Computed values

Q: What does r2SCAN+U give for Sr2CoMnO6 in Fm-3m?
A: The mean atomic volume is 11.4 Å³ per atom.

Task: estimate the r2SCAN+rVV10 result for Zr3Tl2N2 in P63mc.
Answer: theoretical density 9.90 g/cc, E<sub>compound</sub> − E<sub>competing</sub> phases 118 meV atom⁻¹, cohesive energy E<sub>c</sub> 5.73 eV/atom and DOS at E<sub>F</sub> 0.50 per eV per atom

Task: estimate the r2SCAN+rVV10 result for CaAlSiH in P3m1.
Answer: magnetic moment per atom 0.00 Bohr magnetons per atom

Task: estimate the r2SCAN meta-GGA result for Nb<sub>2</sub>Ti<sub>3</sub>Ge<sub>3</sub> in I4/m, #87.
Answer: magnetic moment per atom 0.00 Bohr magnetons per atom

Task: estimate the r2SCAN+rVV10 result for BiTe<sub>2</sub> in C2/m, #12.
Answer: theoretical density 7.32 g/cc, E<sub>compound</sub> − E<sub>competing</sub> phases 104 meV atom⁻¹, cohesive energy E<sub>c</sub> 2.64 eV/atom and DOS at E<sub>F</sub> 0.21 per eV per atom

Q: What does DFT (PBE) give for the (001) face of Bi<sub>3</sub>Ba<sub>7</sub>O<sub>2</sub> in I4/mmm, #139?
A: The surface energy is 0.28 J m⁻².

Q: What does our DFT code (PBEsol) give for Al2O3: α-Al2O3 with 1 Hf added, and 1 Al and 2 O removed, in charge state +1, structure d946ce?
A: The ΔE vs. initial structure is 0.28 eV.

Q: What does VASP (LAK) give for the cation-first junction between AlSb and underlying In<sub>2</sub>PAs held at −0.5% strain (remark: positive if it keeps its carrier in the second material)?
A: The valence band offset is -0.623 eV and the conduction-band discontinuity ΔE<sub>C</sub> is 0.680 eV.

Q: What does VASP (HSE06 on PBE+U geometries) give for the Hg impurity in Al<sub>8</sub>Ga<sub>28</sub>N<sub>36</sub>?
A: The barrier to non-radiative hole capture is 0.650 eV, the DLTS T<sub>max</sub> is 626 K and the E<sub>PL</sub> is 2.39 eV.

Q: What does VASP (PBEsol with hybrid band edges) give for AlAs containing 20% InAs, grown at 900 °C at an anion share of 0.65 and doped with beryllium (10^20.4 cm⁻³) and selenium (10^19.7 cm⁻³)?
A: The decimal logarithm of the hole number density per cubic centimetre is 18.88, the acceptor depth is 0.0581 eV, the log₁₀ of the concentration of compensating charges in cm⁻³ is 19.94 and the supersaturation Δμ is 0.108 eV.

Task: estimate the r2SCAN meta-GGA result for the (110) face of InNi<sub>2</sub>Pr<sub>2</sub> in P4/mbm, #127 (no spin).
Answer: surface energy 1.12 J m⁻²

Q: What does HSE06 hybrid DFT give for I-WCu<sub>2</sub>Se<sub>4</sub>?
A: The calculated energy gap is 1.91 eV.

Task: estimate the r2SCAN meta-GGA result for Ti<sub>4</sub>In<sub>2</sub>N<sub>5</sub> in P-3m1, #164.
Answer: mean atomic volume 12.4 Å³ per atom

Q: What does BEEF-vdW give for Co2AlSi2 in P-3m1?
A: The formation energy is -0.47 eV/atom.

Q: What does our DFT code (LDA) give for ⅔ P + ⅓ H on Si(111) at +1% strain?
A: The grafting reaction energy is 0.138 eV per site, the IE is 5.26 eV and the electron affinity is 4.85 eV.

Q: What does r2SCAN meta-GGA give for the (01-12) face of ThSi<sub>2</sub>N<sub>2</sub> in P-3m1, #164?
A: The surface energy is 1.36 J m⁻².

Q: What does band alignment in G0W0 (on r2SCAN's bands) give for the (11-20) face of ordered BeTe<sub>0.25</sub>Se<sub>0.75</sub> in P3m1, #156?
A: The IP (G0W0) is 5.99 eV and the EA (G0W0, most stable surface) is 2.53 eV.

Task: estimate the r2SCAN meta-GGA result for Pt<sub>3</sub>P<sub>2</sub> in P6/mmm, #191.
Answer: magnetic moment per atom 0.00 Bohr magnetons per atom

Task: estimate the r2SCAN+rVV10 result for AgYTe<sub>2</sub> in P3m1, #156.
Answer: mean atomic volume 31.4 Å³ per atom

Task: estimate the r2SCAN+rVV10 result for the (20-21) face of Mg<sub>2</sub>BaI<sub>6</sub> in P-31m, #162 (remark: perhaps lowered by a distortion).
Answer: surface energy 0.14 J m⁻²

Q: What does r2SCAN meta-GGA give for PbPt<sub>4</sub>As<sub>4</sub>P<sub>2</sub> in Cc, #9?
A: The theoretical density is 10.88 g/cc, the E<sub>compound</sub> − E<sub>competing</sub> phases is 15 meV atom⁻¹, the cohesive energy E<sub>c</sub> is 4.56 eV/atom and the DOS at E<sub>F</sub> is 0.08 per eV per atom.

Q: What does HSE06 with PBEsol spin-orbit and vibrational shifts give for Li-doped Cu<sub>2</sub>O (10^15 cm⁻³) grown at 1100 °C with an anion share of 1?
A: The acceptor depth is 0.145 eV.

Q: What does r2SCAN meta-GGA give for Pt<sub>2</sub>Pd<sub>2</sub>W in R-3m, #166?
A: The formation energy is -0.12 eV/atom.

Q: What does r2SCAN+rVV10 give for IrF<sub>3</sub> in R-3c, #167?
A: The calculated energy gap is 1.73 eV.